Simulation summary

Compound  Theory  Remark  Result
NH3 adsorbed on Al-terminated γ-TiAl(110)  r²SCAN+rVV10//rev-vdW-DF2  the same calculation in rev-vdW-DF2 missed its lab check; the slab's lower magnetic state isn't used  energy of adsorption (negative = exothermic) -0.99 eV
the gas-phase ion-pair formation e⁻ + ZnO → Zn⁺ + O⁻ + e⁻  ωB97M-V//ωB97X-D3(BJ)  not checked against measurements; spin-contaminated; the neutral has a lower form  thermochemical threshold at 0 K 9.07 eV